[SevenNet-l3i5 (machine-learned potential)] Cd₂MgS₂Te (P3m1), +3% biaxial strain in the (0001) plane (remark: without LO-TO splitting): top optical phonon = 274 cm-1
[SOGGA11] Al₂N₅Sc₂Y (I4/mmm) (remark: doubtful: the gap is so narrow that the bands may be inverted): hole mass (harmonic mean over directions) = 0.346 m_e
[MS2] AuBaSn (P-6m2): density of states within about 0.2 eV of the Fermi level = 0.642 states/eV per atom, mean Fermi velocity = 4.545 10⁵ m/s
[r²SCAN] CuInNbNi (F-43m): lowest optical phonon at the zone centre (negative if imaginary) = 134.8 cm⁻¹
[HSE06] HfRhZr₂ (P4/mmm): theoretical band gap = 0.00 eV
[SG4] Ag₃Au₃Zn₄ (C2/m): density of states within about 0.4 eV of the Fermi level = 0.254 states/eV per atom, energy of mixing from Au3Zn2 and Ag3Zn2 in the Immm structure = -29.72 meV/atom
[Stillinger-Weber (force field)] HgZnS2 (P3m1): lowest optical phonon at the zone centre (negative if imaginary) = 42.75 cm⁻¹
[r²SCAN] Ti6BSb2 (P-62m): volume = 16.7 Å³/atom
[r2SCAN+D4] orthorhombic MgSiN2 (Pna21), +0.8% biaxial strain in the (001) plane: theoretical band gap = 4.75 eV; vs measured: unstrained MgSiN2 (Pna21): band gap 5.6 eV (X-ray emission and absorption)
[AM05] AlCu₄InSc₆ (I4/mmm): volume = 17.8 Å³/atom
[vdW-DF3-opt1] NaAgLiRhH6 (F-43m): volume = 8.7 Å³/atom
[vdW-DF-cx] YPd2Al (P63/mmc): volume = 18.5 Å³/atom
[PBEsol] CoPdSi₂ (Pmc2₁), on the lattice of IrPdSi2: phonon-limited resistivity at 300 K = 42.0 μΩ cm
[r²SCAN] K2NaSbO4 (I-4): volume = 18.1 Å³/atom
[r2SCANh] ScCd3AlO6 (R3m), at 12 GPa: volume = 12.3 Å³/atom
[LDA] ZrRhSi (Pnma): volume = 15.4 Å³/atom
[BLYP] PdSbSn (F-43m): theoretical band gap = 0.00 eV
[r²SCAN] As₂CuLa (R-3m) (remark: doubtful): mean Fermi velocity = 5.258 10⁵ m/s
[PBEsol] Cd₂Cu (P4/mmm): volume = 17.0 Å³/atom
[PBEsol] CoSiY (P4/nmm): density of states within about 0.2 eV of the Fermi level = 0.953 states/eV per atom, spin polarisation near the Fermi level = 8.45 %, largest spin moment on one atom = 0.030 μB
[PBEsol] MgNiPt₂ (Cmmm), +2.25% shear strain between [010] and [100]: lowest optical phonon at the zone centre (negative if imaginary) = 67.14 cm⁻¹
[PBEsol] Cr₄Pd (Fmmm): lattice constant a = 2.879 Å, lattice constant b = 4.103 Å, lattice constant c = 20.22 Å, density = 8.743 g/cm³, mean distance to the nearest neighbour = 2.406 Å, mean distance from Pd to its 8 nearest neighbours = 2.558 Å
[r2SCAN+rVV10] MgScCoNi3 (R3m): theoretical band gap = 0.00 eV
[PET-OMat-S (machine-learned potential)] In4GaP2Sb3 (R3m), +2.4% biaxial strain in the (0001) plane, other dimensions held (remark: without LO-TO splitting): top optical phonon = 281 cm-1